- CuMnTe2 (space group P-4m2, no. 115), Cu_i^{0} center, 32-atom supercell, referenced to the pure elements: DFT (LDA) (remark: doubtful: it includes the strain energy of another functional's geometry) formation energy E_f -0.10 eV
- PdAu3Cu2In3 (space group P-62m, no. 189), B_i^{0} center, 27-atom supercell, referenced to the pure elements: r2SCAN+SOC (remark: doubtful: it includes the strain energy of another functional's geometry) formation energy E_f 1.64 eV